Computed values

DFT (r2SCAN) gives Sr₁₀N₄SeS₃ [P1, No. 1] a hole effective mass m_h* harmonically averaged over directions of 2.137 m_0, a VRH shear modulus G of 25.33 GPa, an aggregate Young's modulus Y (VRH) of 65.18 GPa, an isotropic Poisson ratio (VRH) of 0.287 and a longitudinal wave velocity of the polycrystalline aggregate of 4.598 km/s.
hybrid DFT (HSE06) gives Al₂Ga₂N₂PAs [Amm2, No. 38] (Amm2 site ordering, fraction of unlike pairs = 50%) (remark: doubtful: it includes the strain energy of another functional's geometry) a ΔE relative to the Cm configuration of 0.799 meV atom⁻¹.
SCAN gives Mg7Pb [P-6m2] a calculated E_gap of 0.00 eV.
PET-OMat-S+D3(BJ) (machine-learned potential) predicts that Cd₅ZnSTe₅ [P3m1, No. 156] has a lowest optical phonon frequency at Γ (imaginary shown as negative) of 17.57 cm⁻¹.